Simulation summary

Q: What does HSE06 give for oxygen vacancy with 2 incorporated hydrogen atoms near the interface of amorphous HfO2 on amorphous In2O3 (2.0 angstroms inside the HfO2 (amorphous) from interface 1) (remark: one site in one model; a lower structure may be missing; the passivant doesn't stay bonded at the defect; not checked against measurements)?
A: The binding energy (positive if bound) relative to 2 separate atoms of interstitial H 5.4 Å into the amorphous HfO2 (Fermi level at the VBM of amorphous In2O3) is 0.87 eV and the binding energy (positive if bound) relative to 2 separate atoms of interstitial H 5.4 Å into the amorphous HfO2 (Fermi level at the CBM of amorphous In2O3) is 0.87 eV.